With TASK, we obtain for KLaO2 (No. 166) a calculated difference between the minimum direct gap and the fundamental gap with the TASK functional of 0.00 eV. Calculations on CuTaO3 (No. 167) with TASK yield a calculated difference between the minimum direct gap and the fundamental gap with the TASK functional of 0.02 eV.